{"compound": "SiSn", "space_group": "R-3m", "system": "(0001)-oriented surface, 6.9 Å film with H-terminated surfaces", "method": "PBE+D3", "conduction band minimum below the vacuum level [eV]": 3.7}
{"compound": "PtS2", "space_group": "P-3m1", "system": "2D sheet, 1 monolayer", "method": "PBEsol", "conduction band minimum below the vacuum level [eV]": 4.4}
{"compound": "Al2InGa3Sb6", "space_group": "P31m", "system": "(10-10)-oriented surface, film thickness 6.6 Å", "method": "PW91", "conduction band minimum below the vacuum level [eV]": 4.3}
{"compound": "C", "space_group": "Fd-3m", "system": "(110)-oriented surface, 20.1 Å film with H-terminated surfaces", "method": "PBEsol", "conduction band minimum below the vacuum level [eV]": 1.0}
{"compound": "ScSbSe2Te", "space_group": "R3m", "system": "2D sheet, 3-layer", "method": "optB88-vdW", "remark": "doubtful", "conduction band minimum below the vacuum level [eV]": 6.5}
{"compound": "β-Ga2Se3", "system": "(010)-oriented surface, film thickness 17.5 Å", "method": "PBE", "conduction band minimum below the vacuum level [eV]": 4.0}
{"compound": "GeC", "system": "2D sheet", "method": "HSE06", "conduction band minimum below the vacuum level [eV]": 2.4}
{"compound": "HfS2", "system": "2D sheet", "method": "HSE06", "conduction band minimum below the vacuum level [eV]": 4.9}
{"compound": "Al3As2Sb", "space_group": "Imm2", "system": "(100) surface, 8.3 Å film", "method": "HSE06@PBE", "conduction band minimum below the vacuum level [eV]": 3.9}
{"compound": "Ge5Si", "space_group": "Imm2", "system": "(010)-oriented surface, 18.2 Å film with H-terminated surfaces", "method": "PBE", "conduction band minimum below the vacuum level [eV]": 3.9}
{"compound": "AgBi2S3Br", "space_group": "P21/m", "system": "(010) surface, 8.0 Å film", "method": "HSE06@PBE", "conduction band minimum below the vacuum level [eV]": 4.1}
{"compound": "zinc-blende SiGe", "system": "(110)-oriented surface, 9.8 Å film with H-terminated surfaces", "method": "HSEsol", "conduction band minimum below the vacuum level [eV]": 3.3}
{"compound": "BiSbTe3", "space_group": "R-3m", "system": "2D sheet, 2-layer", "method": "optB88-vdW", "conduction band minimum below the vacuum level [eV]": 4.5}
{"compound": "Sr2ZrTiO6", "space_group": "I4/m", "system": "(100)-oriented surface, film thickness 11.2 Å", "method": "r2SCAN", "conduction band minimum below the vacuum level [eV]": 2.9}
{"compound": "WMo3S8", "space_group": "Cm", "system": "sheet, 2 layers", "method": "HSE06", "remark": "doubtful", "conduction band minimum below the vacuum level [eV]": 3.9}
{"compound": "rhombohedral Al4C3", "system": "(11-20)-oriented surface, film thickness 8.3 Å", "method": "PBE+D3(BJ)", "conduction band minimum below the vacuum level [eV]": 3.8}
{"compound": "α-PbF2", "system": "(001)-oriented surface, film thickness 11.5 Å", "method": "HSE06", "conduction band minimum below the vacuum level [eV]": 1.8}
{"compound": "CdTiCl6", "system": "2D sheet", "method": "AM05", "conduction band minimum below the vacuum level [eV]": 5.7}
{"compound": "NbVO5", "space_group": "Cm", "system": "(010)-oriented surface, film thickness 3.7 Å", "method": "r2SCAN+rVV10", "conduction band minimum below the vacuum level [eV]": 4.5}
{"compound": "WO2", "space_group": "P63/mmc", "system": "2D sheet, 4-layer", "method": "rev-vdW-DF2", "conduction band minimum below the vacuum level [eV]": 5.3}
{"compound": "Sc3Ga2N5", "space_group": "C2/m", "system": "(100)-oriented surface, film thickness 10.4 Å", "method": "LDA", "conduction band minimum below the vacuum level [eV]": 4.1}
{"compound": "InS", "space_group": "P63/mmc", "system": "2D sheet, 2-layer", "method": "vdW-DF-C09", "conduction band minimum below the vacuum level [eV]": 4.6}
{"compound": "BiScSeTe2", "system": "neutral antisite selenium on the tellurium sublattice (next to 2 Bi and 1 Sc) in a sheet, supercell of 20 atoms", "method": "HSE06", "remark": "doubtful", "conduction band minimum below the vacuum level [eV]": 4.4}
{"compound": "WMoTe4", "space_group": "Cm", "system": "2D sheet, 1 monolayer", "method": "PBE", "conduction band minimum below the vacuum level [eV]": 3.7}
{"compound": "rutile-type MgH2", "system": "(100)-oriented surface, film thickness 11.2 Å", "method": "HSE06", "conduction band minimum below the vacuum level [eV]": 2.4}
{"compound": "AlGaMgO4", "space_group": "R3m", "system": "(11-20)-oriented surface, film thickness 7.9 Å", "method": "LDA", "conduction band minimum below the vacuum level [eV]": 3.6}
{"compound": "AlSb", "system": "slab cut parallel to the (11-20) plane, thickness ≈ 11 Å, As substituted for the outermost Sb", "method": "LAK", "conduction band minimum below the vacuum level [eV]": 3.7}
{"compound": "MoO2Br2", "system": "2D sheet", "method": "PBEsol", "conduction band minimum below the vacuum level [eV]": 5.5}
{"compound": "SiGe5C6", "space_group": "P31m", "system": "(10-10)-oriented surface, film thickness 9.5 Å", "method": "PBEsol", "conduction band minimum below the vacuum level [eV]": 4.2}
{"compound": "2H-SnS2", "space_group": "P-3m1", "system": "2D sheet, 5-layer", "method": "PBE0@PBE", "conduction band minimum below the vacuum level [eV]": 4.7, "experiment": "SnS2 (P-3m1): electron affinity 4.2 eV"}
{"compound": "Si2GeN4", "space_group": "P21/m", "system": "(010)-oriented surface, film thickness 7.5 Å", "method": "PBE", "conduction band minimum below the vacuum level [eV]": 4.9}
{"compound": "WMoO6", "space_group": "Pm", "system": "2D sheet, 1 monolayer", "method": "HSE06@PBE", "remark": "doubtful", "conduction band minimum below the vacuum level [eV]": 6.5}